DFT results

| compound | symmetry | system | theory | remark | substitution energy [eV] |
|---|---|---|---|---|---|
| Li3HTeO4 | No. 11 | Pb-on-Li substitution (Pb_Li) (site 1 of 2), 1/12 substitution | mBEEF | doubtful: it includes the strain energy of another functional's geometry | 4.41 |
| MoCu | No. 123 | Nb-on-Mo substitution (Nb_Mo), 1/16 substitution | DFT (PBEsol) | - | -0.27 |
| CaGeO3 perovskite | No. 62 | S-on-O substitution (S_O) (4-fold site), 1/24 substitution | r2SCAN+D3(BJ)-ATM | - | 4.78 |
| Nb2Pd9In | No. 123 | Zn-on-Pd substitution (Zn_Pd) (site 4 of 4), 1/18 substitution | BLYP | doubtful: it includes the strain energy of another functional's geometry | 0.39 |
| Zn3SeTe2 | No. 25 | As-on-Te substitution (As_Te) (site 2 of 3), 1/8 substitution | SevenNet-0 (machine-learned potential) | - | 0.85 |
| LaPd2Al3 | P6/mmm | Li substituting for Pd, 1 in 12 | DFT (PBEsol) | - | 1.38 |
| LiNbO3-type ZnTiO3 | No. 161 | Sc-on-Zn substitution (Sc_Zn), 1/8 substitution | optB86b-vdW | doubtful: it includes the strain energy of another functional's geometry | -4.20 |
| BaSiP2O8 | No. 12 | Sn-on-P substitution (Sn_P), 1/8 substitution | hybrid DFT (HSE06) | - | 7.84 |
| Ag2IrF6 | P-31m | Co substituting for Ag, 1 in 6 | DFT (LDA) | doubtful: it includes the strain energy of another functional's geometry | -0.74 |
| SrLuCuSe3 | No. 63 | Te-on-Se substitution (Te_Se) (5-fold site), 1/18 substitution | r2SCAN+D3(BJ)-ATM | - | 0.90 |
| Ta4TiC5 | R-3m | Hf substituting for Ta (site 2 of 2), 1 in 16 | PET-OMAD-S (machine-learned potential) | - | -0.88 |
| Mg5In | C2/m | Al substituting for Mg (site 3 of 3), 1 in 45 | mBEEF | doubtful: it includes the strain energy of another functional's geometry | 0.16 |
| La3MnGaS7 | P63 | P substituting for S (site 1 of 3), 1 in 14 | r2SCAN+rVV10 | not the ground state | 2.99 |
| epsilon-FeSi-type NiSi | - | Ge-on-Si substitution (Ge_Si), 1/16 substitution | DFT (LDA) | doubtful: it includes the strain energy of another functional's geometry | 0.72 |
| Be2SnGeAs4 | No. 82 | Si-on-Ge substitution (Si_Ge), 1/4 substitution | DFT (PBEsol) | - | -0.15 |
| A15 Mo3Ge | No. 223 | Ni-on-Ge substitution (Ni_Ge), 1/8 substitution | hybrid DFT (HSE06) | - | 0.81 |